BaSrLaCa<sub>3</sub> intermetallic [I4/mmm, No. 139] by mBEEF (remark: doubtful: it includes the strain energy of another functional's geometry) -> ΔH<sub>mix</sub> relative to BaSr<sub>2</sub>Ca<sub>3</sub> (P4/mmm) and BaLa<sub>2</sub>Ca<sub>3</sub> (P4/mmm) 26.37 meV atom⁻¹